| compound | system | theory | remark | result |
|---|---|---|---|---|
| the aqueous cleavage of the Si-F bond of SiH(SiH3)2-F (a cluster model of silicon after a halogen's etch) by water | 3 further explicit waters, in pure water, associative path | PBE0-D3(BJ)/SMD//B3LYP-D4 | this method missed its lab check | free energy of the pre-reaction complex with respect to the isolated reactants at 25 °C 19.9 kJ/mol; Gibbs free energy change for forming the intermediate adduct from the separated reactants at 25 °C 63.2 kJ/mol; ΔGPC relative to isolated reactants (T = 25 °C) 19.2 kJ/mol |
| aqueous oxidation of the Si-H bond of Si(OSiH3)(SiH3)(OH)-H (a cluster model of silicon with oxygen) by peracetic acid | 3 more waters included explicitly, 1 mol dm⁻³ etchant, oxidation proceeds stepwise | ωB97M-V/SMD//B3LYP-D4 | this method missed its lab check | free energy of the pre-reaction complex with respect to the isolated reactants at 25 °C 17.9 kJ/mol; Gibbs activation energy ΔG‡ of TS1 measured from the separate reactants (2 H transfers with formation of the Si-O bond, 25 °C) 62.6 kJ/mol; Gibbs free energy change for forming the intermediate adduct from the separated reactants at 25 °C 61.0 kJ/mol; ΔG‡ of TS2 for H transfer with O–H formation, Si–H cleavage and O–O cleavage at 25 °C, measured from the separated reactants 96.3 kJ/mol; ΔGPC relative to isolated reactants (T = 25 °C) -439.0 kJ/mol |
| aqueous oxidation of the Si-Si bond of SiH(OH)-SiH2 in the ring SiH(OH)(SiH2)4 (a cluster model of amorphous silicon) by H2O2 | 3 more waters included explicitly, 1 mol dm⁻³ etchant, oxidation proceeds stepwise | r2SCAN-D4/SMD//B3LYP-D4 | this method missed its lab check | free energy of the pre-reaction complex with respect to the isolated reactants at 25 °C 17.8 kJ/mol; Gibbs activation energy ΔG‡ of TS1 measured from the separate reactants (3 H transfers with formation of the Si-O bond, 25 °C) 54.6 kJ/mol; Gibbs free energy change for forming the intermediate adduct from the separated reactants at 25 °C 54.7 kJ/mol; ΔG(TS2) vs. separated reactants (Si–O formation, Si–Si and O–O scission, H transfer, 25 °C) 41.6 kJ/mol; ΔGPC relative to isolated reactants (T = 25 °C) -503.1 kJ/mol |
| cleavage of the Si–O bond by H3PO4 in water for the SiF3-OSi(OH)3 cluster model of SiO2 | 3 extra explicit H2O, [etchant] = 1 M, associative pathway | ωB97M-V/SMD//B3LYP-D4 | this method missed its lab check | free energy of the pre-reaction complex with respect to the isolated reactants at 25 °C 18.3 kJ/mol; Gibbs energy of activation for TS1 measured from the separated reactants (Si-O formation and H transfer, 25 °C) 18.4 kJ/mol; free energy of intermediate 1 (adduct) at 25 °C with respect to the separated reactants 6.7 kJ/mol; ΔG(separated reactants → transition state 2) for forming the Si–O bond at 25 °C 33.3 kJ/mol; Gibbs free energy of the second intermediate (adduct) relative to the separated reactants at 25 °C 16.5 kJ/mol; G_rel of the 3rd intermediate (adduct, T = 25 °C, zero at isolated reactants) 18.5 kJ/mol |
| rupture of the Si–N linkage of Si(OH)3–N(SiH3)2 (a molecular model of silicon nitride) by HF and H3O⁺ acting together in water | explicit solvation by 3 extra waters, 1 molar etchant in preassociated form, associative channel | ωB97M-V/SMD//B3LYP-D4 | this method missed its lab check | free energy of the pre-reaction complex with respect to the isolated reactants at 25 °C 25.9 kJ/mol; Gibbs activation energy ΔG‡ of TS1 measured from the separate reactants (2 H transfers with formation of the Si-F bond, 25 °C) 53.2 kJ/mol; Gibbs free energy change for forming the intermediate adduct from the separated reactants at 25 °C 1.7 kJ/mol; G(TS2) − G(separated reactants) for the Si–N bond-breaking step at 25 °C 12.4 kJ/mol; ΔGPC relative to isolated reactants (T = 25 °C) -32.9 kJ/mol |
| aqueous SiH(SiH3)2-H + HF2⁻ reaction (Si-H cleavage, Si cluster model) | 6 extra explicit H2O, [etchant] = 1 M, associative pathway | LC-ωPBE-D3(BJ)/SMD//B3LYP-D4 | this method missed its lab check | free energy of the pre-reaction complex with respect to the isolated reactants at 25 °C 32.1 kJ/mol; G_rel of the 1st TS (forming Si–F bond, 25 °C, zero at separated reactants) 81.6 kJ/mol; Gibbs free energy change for forming the intermediate adduct from the separated reactants at 25 °C 73.7 kJ/mol; free energy of the second transition state (Si–H bond breaking and hydrogen transfer) with respect to the isolated reactants at 25 °C 84.2 kJ/mol; ΔGPC relative to isolated reactants (T = 25 °C) -28.5 kJ/mol |
| aqueous cleavage of the Al-N bond of [Al(OH)3-NH2]⁻ (a cluster model of AlN in an alkali) by H2O2 (keeping its O-O bond) | 3 extra explicit H2O, [etchant] = 1 M, incoming ligand coordinates to the metal first | LC-ωPBE-D3(BJ)/SMD//B3LYP-D4 | this method missed its lab check; includes the metal's uptake of water; the metal may hold too few waters | free energy of the pre-reaction complex with respect to the isolated reactants at 25 °C -56.1 kJ/mol; G_rel of the 1st TS (forming Al–O bond, 25 °C, zero at separated reactants) -13.3 kJ/mol; ΔG of the intermediate vs. separated reactants (bond intact, new ligand other than H2O on the metal, 25 °C) -57.4 kJ/mol; G(TS2) − G(separated reactants) for the Al–N bond-breaking step at 25 °C -40.3 kJ/mol; ΔGPC relative to isolated reactants (T = 25 °C) -62.0 kJ/mol |
| rupture of the Si–N linkage upon H2F3⁻ attack on Si(NH2)2F–NHSiH3 (a molecular model of silicon nitride) in aqueous media | 3 extra explicit H2O, [etchant] = 1 M, associative pathway | PBE0-D3(BJ)/SMD//B3LYP-D4 | this method missed its lab check | free energy of the pre-reaction complex with respect to the isolated reactants at 25 °C 10.4 kJ/mol; G_rel of the 1st TS (forming Si–F bond, 25 °C, zero at separated reactants) 37.9 kJ/mol; free energy of intermediate 1 (adduct) at 25 °C with respect to the separated reactants -34.8 kJ/mol; Gibbs free energy change from the isolated reactants to the second transition state (hydrogen transfer) at 25 °C -22.9 kJ/mol; Gibbs free energy of the second intermediate (adduct) relative to the separated reactants at 25 °C -40.5 kJ/mol; Gibbs energy ΔG of transition state 3 (silicon–oxygen bond formation) at 25 °C with respect to the reactants at infinite separation -9.7 kJ/mol |
| the aqueous cleavage of the Si-Si bond of Si(SiH3)(PH2)(OH)-SiH3 (a cluster model of silicon with phosphorus) by HF | 3 further explicit waters, etchant at 1 mol/L, associative path | DLPNO-CCSD(T)/CBS//B3LYP-D4 plus ωB97M-V/SMD solvation | this method missed its lab check | free energy of the pre-reaction complex with respect to the isolated reactants at 25 °C 26.9 kJ/mol; Gibbs activation energy ΔG‡ of TS1 measured from the separate reactants (2 H transfers with formation of the Si-F bond, 25 °C) 75.3 kJ/mol; Gibbs free energy change for forming the intermediate adduct from the separated reactants at 25 °C 57.0 kJ/mol; G(TS2) − G(separated reactants) for Si–Si breaking with 2 H transfers at 25 °C 104.8 kJ/mol; ΔGPC relative to isolated reactants (T = 25 °C) -87.3 kJ/mol |
| HF attack on Si(CH2SiH3)2(OH)-CH2SiH3 (a cluster representing SiC or SiCO) in water leading to Si–C cleavage | dissociative reaction path, 1 M etchant, 3 added explicit waters | LC-ωPBE-D3(BJ)/SMD//B3LYP-D4 | this method missed its lab check | free energy of the pre-reaction complex with respect to the isolated reactants at 25 °C 18.3 kJ/mol; Gibbs free energy of the first transition state (H transfer) relative to the separated reactants at 25 °C 151.3 kJ/mol; ΔG(IM1) vs. separated reactants (bond intact, 25 °C) 149.5 kJ/mol; Gibbs energy of the second reaction intermediate referenced to the infinitely separated reactants (after bond scission, with no group in its place, 25 °C) 124.3 kJ/mol; ΔGPC relative to isolated reactants (T = 25 °C) -78.5 kJ/mol |
| rupture of the Si–N linkage of SiF3–NHSiH3 (a molecular model of silicon nitride) by HF and H3O⁺ acting together in water | explicit solvation by 3 extra waters, 1 molar etchant in preassociated form, associative channel | DLPNO-CCSD(T)/CBS//B3LYP-D4 plus ωB97M-V/SMD solvation | this method missed its lab check | free energy of the pre-reaction complex with respect to the isolated reactants at 25 °C 28.0 kJ/mol; free energy of intermediate 1 (adduct) at 25 °C with respect to the separated reactants 28.4 kJ/mol; Gibbs free energy of the second intermediate (adduct) relative to the separated reactants at 25 °C -29.9 kJ/mol |
| attack of two HF molecules in water that cleaves the Si–O bond of Si(OSiH3)2(OH)-OSiH3 (a molecular model of SiO2) | explicit solvation by 3 extra waters, 1 molar etchant in preassociated form, associative channel | ωB97M-V/C-PCM//B3LYP-D4 | this method missed its lab check | free energy of the pre-reaction complex with respect to the isolated reactants at 25 °C 37.0 kJ/mol; G_rel of the 1st TS (forming Si–F bond, 25 °C, zero at separated reactants) 72.2 kJ/mol; free energy of intermediate 1 (adduct) at 25 °C with respect to the separated reactants 63.0 kJ/mol; Gibbs free energy of the second intermediate (adduct) relative to the separated reactants at 25 °C 51.9 kJ/mol; ΔGPC relative to isolated reactants (T = 25 °C) 26.0 kJ/mol |
| acid hydrolysis of the Si–O bond in the SiO2 cluster model Si(OH)2F-OSiH3 by aqueous H3O⁺ | no further explicit waters, etchant at 1 mol/L, associative path | LC-ωPBE-D3(BJ)/SMD//B3LYP-D4 | this method missed its lab check; with so few waters the separated reactants lie too high, so the etchant seems too reactive | free energy of the pre-reaction complex with respect to the isolated reactants at 25 °C 4.5 kJ/mol; Gibbs energy of activation for TS1 measured from the separated reactants (Si-O formation and H transfer, 25 °C) 84.7 kJ/mol; Gibbs free energy change for forming the intermediate adduct from the separated reactants at 25 °C 53.8 kJ/mol; G(TS2) − G(separated reactants) for the Si–O bond-breaking step at 25 °C 84.3 kJ/mol; ΔGPC relative to isolated reactants (T = 25 °C) 40.2 kJ/mol |
| Si(OH)2F-OSi(OH)3 + OH⁻ + N(CH3)4⁺ reaction (aqueous, Si-O cleavage, SiO2 cluster model) | explicit solvation by 3 extra waters, 1 molar etchant in preassociated form, associative channel | ωB97M-V/SMD//B3LYP-D4 | this method missed its lab check | free energy of the pre-reaction complex with respect to the isolated reactants at 25 °C -47.1 kJ/mol; Gibbs energy of activation for TS1 measured from the separated reactants (Si-O formation and H transfer, 25 °C) -8.9 kJ/mol; Gibbs free energy change for forming the intermediate adduct from the separated reactants at 25 °C -45.9 kJ/mol; G(TS2) − G(separated reactants) for the Si–O bond-breaking step at 25 °C -4.0 kJ/mol; ΔGPC relative to isolated reactants (T = 25 °C) -30.7 kJ/mol |
| Si–O bond cleavage in Si(OH)3-OSiH3 (a cluster model of SiO2) by F⁻ in aqueous solution | 4 extra explicit H2O, [etchant] = 1 M, associative pathway | PBE0-D3(BJ)/SMD//B3LYP-D4 | this method missed its lab check | free energy of the pre-reaction complex with respect to the isolated reactants at 25 °C 2.9 kJ/mol; G_rel of the 1st TS (forming Si–F bond, 25 °C, zero at separated reactants) 41.8 kJ/mol; Gibbs free energy change for forming the intermediate adduct from the separated reactants at 25 °C 23.8 kJ/mol; G(TS2) − G(separated reactants) for the Si–O bond-breaking step at 25 °C 56.5 kJ/mol; ΔGPC relative to isolated reactants (T = 25 °C) 15.2 kJ/mol |
| aqueous cleavage of the Ge-Si bond of Ge(OSiH3)(SiH3)2-SiH3 (a cluster model of SiGe under its native oxide) by F⁻ | 3 extra explicit H2O, [etchant] = 1 M, associative pathway | r2SCAN-D4/SMD//B3LYP-D4 | this method missed its lab check | free energy of the pre-reaction complex with respect to the isolated reactants at 25 °C 13.7 kJ/mol; free energy of intermediate 1 (adduct) at 25 °C with respect to the separated reactants 22.6 kJ/mol; Gibbs free energy of the second intermediate (bond cleaved, new group on the central atom) relative to the separated reactants at 25 °C 144.3 kJ/mol; ΔG‡ for H transfer via TS3 measured from the separated reactants at 25 °C 134.9 kJ/mol; ΔGPC relative to isolated reactants (T = 25 °C) 13.9 kJ/mol |
| cleavage of the Si–Si bond in the Si cluster model Si(OH)3-SiH3 by HF in water | no further explicit waters, etchant at 1 mol/L, direct path with no adduct | ωB97M-V/SMD//B3LYP-D4 | this method missed its lab check | free energy of the pre-reaction complex with respect to the isolated reactants at 25 °C 6.8 kJ/mol; Gibbs energy of the transition state relative to the separated reactants (Si-F forms, Si-Si breaks and H transfer, 25 °C) 163.3 kJ/mol; ΔGPC relative to isolated reactants (T = 25 °C) -138.6 kJ/mol |
| aqueous reaction in which H2O2 oxidizes the germanium cluster model GeH(GeH3)2-H at its Ge–H bond | oxidation by a one-step mechanism, 1 mol dm⁻³ etchant, 4 explicit water molecules added | ωB97M-V/C-PCM//B3LYP-D4 | this method missed its lab check | free energy of the pre-reaction complex with respect to the isolated reactants at 25 °C 44.2 kJ/mol; ΔGPC relative to isolated reactants (T = 25 °C) -320.4 kJ/mol |
| the aqueous cleavage of the Si-N bond of Si(NH2)3-N(CH3)SiH3 (a cluster model of SiCN) by HF with H3O⁺ | 3 further explicit waters, etchant at 1 mol/L, its parts already together, associative path | ωB97M-V/SMD//B3LYP-D4 | this method missed its lab check | free energy of the pre-reaction complex with respect to the isolated reactants at 25 °C -43.1 kJ/mol; G_rel of the 1st TS (forming Si–F bond, 25 °C, zero at separated reactants) -28.3 kJ/mol; free energy of intermediate 1 (adduct) at 25 °C with respect to the separated reactants -107.6 kJ/mol; ΔG(separated reactants → transition state 2) for forming the Si–O bond at 25 °C -78.0 kJ/mol; Gibbs free energy of the second intermediate (adduct) relative to the separated reactants at 25 °C -87.8 kJ/mol; Gibbs free energy of TS3 (2 H transfers) relative to the separated reactants at 25 °C -75.3 kJ/mol |
| aqueous cleavage of the Si-O bond of Si(CH3)(OH)2-OSiH3 (a cluster model of a low-k organosilicate) by water (helped by NH4⁺) | 3 extra explicit H2O, [etchant] = 1 M, associative pathway | PBE0-D3(BJ)/SMD//B3LYP-D4 | this method missed its lab check | free energy of the pre-reaction complex with respect to the isolated reactants at 25 °C 13.9 kJ/mol; Gibbs activation energy ΔG‡ of TS1 measured from the separate reactants (2 H transfers with formation of the Si-O bond, 25 °C) 103.7 kJ/mol; Gibbs free energy change for forming the intermediate adduct from the separated reactants at 25 °C 104.0 kJ/mol; Gibbs energy change from the separated reactants to transition state 2 (Si–O bond scission accompanied by 2 hydrogen transfers) at 25 °C 103.3 kJ/mol; ΔGPC relative to isolated reactants (T = 25 °C) 29.6 kJ/mol |
| the aqueous cleavage of the Ti-O bond of Ti(OH)3-OSi(OH)3 (a cluster model of a silicate of Ti) by H2O2 (keeping its O-O bond) | 3 further explicit waters, etchant at 1 mol/L, a path on which the metal first binds the new group | LC-ωPBE-D3(BJ)/SMD//B3LYP-D4 | this method missed its lab check; includes the metal's uptake of water; the metal may hold too few waters; forms with a further bridge, which can be much lower, were left out | free energy of the pre-reaction complex with respect to the isolated reactants at 25 °C 13.4 kJ/mol; G_rel of the 1st TS (forming Ti–O bond, 25 °C, zero at separated reactants) 49.1 kJ/mol; ΔG of the intermediate vs. separated reactants (bond intact, new ligand other than H2O on the metal, 25 °C) 45.0 kJ/mol; G(TS2) − G(separated reactants) for the Ti–O bond-breaking step at 25 °C 48.9 kJ/mol; ΔGPC relative to isolated reactants (T = 25 °C) 5.7 kJ/mol |
| aqueous silicon nitride etch step in which water breaks the Si-N bond of the model cluster Si(NH2)2(OH)-NHSiH3 with the help of ethylene diamine | 3 extra explicit H2O, [etchant] = 1 M, associative pathway | ωB97M-V/C-PCM//B3LYP-D4 | this method missed its lab check | free energy of the pre-reaction complex with respect to the isolated reactants at 25 °C 24.0 kJ/mol; Gibbs energy of activation for TS1 measured from the separated reactants (Si-O formation and H transfer, 25 °C) 62.5 kJ/mol; free energy of intermediate 1 (adduct) at 25 °C with respect to the separated reactants 52.5 kJ/mol; Gibbs free energy change from the isolated reactants to the second transition state (hydrogen transfer) at 25 °C 72.0 kJ/mol; Gibbs free energy of the second intermediate (adduct) relative to the separated reactants at 25 °C 7.4 kJ/mol; Gibbs free energy of TS3 (2 H transfers) relative to the separated reactants at 25 °C 62.0 kJ/mol |
| aqueous etch step in which H2O cleaves the Ge-Ge bond of GeH(SiH3)2-GeH3 (cluster model of SiGe) | direct pathway with no adduct intermediate, in pure water, 3 extra water molecules treated explicitly | LC-ωPBE-D3(BJ)/SMD//B3LYP-D4 | this method missed its lab check | free energy of the pre-reaction complex with respect to the isolated reactants at 25 °C 18.7 kJ/mol; Gibbs free energy of the first transition state (Ge-O bond formation and Ge-Ge bond cleavage) relative to the separated reactants at 25 °C 205.4 kJ/mol; Gibbs free energy of the intermediate (bond cleaved, new group on the central atom) relative to the separated reactants at 25 °C 187.3 kJ/mol; ΔGPC relative to isolated reactants (T = 25 °C) 49.5 kJ/mol |
| aqueous cleavage of the Hf-O bond of Hf(OH)3-OAl(OH)2(H2O) (a cluster model of doped or mixed HfO2) by H3PO4 | 3 extra explicit H2O, [etchant] = 1 M, incoming ligand coordinates to the metal first | ωB97M-V/SMD//B3LYP-D4 | this method missed its lab check; includes the metal's uptake of water; the metal may hold too few waters; forms with a further bridge, which can be much lower, were left out | free energy of the pre-reaction complex with respect to the isolated reactants at 25 °C -31.5 kJ/mol; relative Gibbs energy of intermediate 1 (bond intact, new group other than H2O on the metal center, 25 °C, separated reactants = 0) -74.5 kJ/mol; Gibbs free energy change from the isolated reactants to the second transition state (hydrogen transfer) at 25 °C -54.7 kJ/mol; ΔG of the second intermediate vs. separated reactants (bond intact, new ligand other than H2O on the metal, 25 °C) -123.5 kJ/mol; ΔG(separated reactants → Hf-O cleavage TS3) at 25 °C -57.3 kJ/mol; ΔGPC relative to isolated reactants (T = 25 °C) -63.2 kJ/mol |